We ran r2SCAN on NiRhF6 (R-3) and found that its ρ is 4.870 g/cm3, its average nearest-neighbor distance ⟨d_NN⟩ is 1.932 Å, its unit-cell edge length a is 4.915 Å, its unit-cell edge length c is 13.47 Å and its mean distance between the nickel site and the 6 closest atoms is 1.964 Å.
We ran r2SCAN on rhombohedral PdAlO2 (#166) (remark: without LO-TO splitting) and found that its highest phonon wavenumber at q = 0 (without LO–TO splitting) is 770 cm-1.
When monoclinic Cs2RbK3At6 (#8) is calculated with N12, the enthalpy of mixing ΔH_mix from the P-3m1 end members CsK2At3 and CsRb2At3 is 0.921 meV/atom.
We ran WC on Mo2RuNi (I4/mmm) and found that its average volume per atom is 14 Å3/atom.
We ran PBEsol on trigonal Al2WO6 (#162) ((0001)-plane biaxial strain: -3.6%) and found that its strain energy is 38.05 meV/atom and its mean in-plane stress σ_∥ (positive = tensile) is -18.90 GPa.
When monoclinic Hf2Te3Se (#8) is calculated with HSEsol, the calculated band gap is 0.0 eV.
We ran HSE06 on rhombohedral PdAl4Si (#166) (remark: doubtful: it includes the strain energy of another functional's geometry) and found that its ΔH_f is -0.4 eV per atom.
When monoclinic InAsS3 (#12) is calculated with r²SCAN+D3(BJ), the ρ is 4.211 g/cm3, the average nearest-neighbor distance ⟨d_NN⟩ is 2.439 Å, the unit-cell edge length a is 18.91 Å, the unit-cell edge length b is 3.808 Å, the unit-cell edge length c is 6.275 Å and the conventional unit cell angle β is 93.29 °.
When hexagonal Ni2Si3 (#194) is calculated with PBEsol, the average DOS within approximately ±0.2 eV of the Fermi level is 0.277 states/eV per atom.
When monoclinic In5GaAsPSb4 (#8) ([100] axis strained uniaxially by +1%) is calculated with PET-MAD-S 1.6 (machine-learned potential) (remark: without LO-TO splitting), the highest phonon wavenumber at q = 0 (without LO–TO splitting) is 290 cm-1.
We ran HSE06 on monoclinic Sc2InAl2GaN6 (#6) and found that its average volume per atom is 10 Å3/atom.
We ran mBEEF on tetragonal HfTiAu2 (#99) (at p = 2.5 GPa) and found that its average volume per atom is 17 Å3/atom.